{"formula": "ZrN(100) + 28.6 F/nm² (adsorbed on the bare surface)", "case": "lateral cell area of 0.84 nm²", "xc": "r²SCAN+rVV10", "remark": "a rebuilt layer, which a real surface needn't reach; from a provisional projection; its electronic state is in doubt; the slab may be too thin", "mean ICOHP of the intact back bonds to N before the modification (surface Zr bonded to 1 F of the added atoms) [eV]": -3.19, "mean ICOHP of the intact back bonds to N after the modification (surface Zr bonded to 1 F of the added atoms) [eV]": -3.50}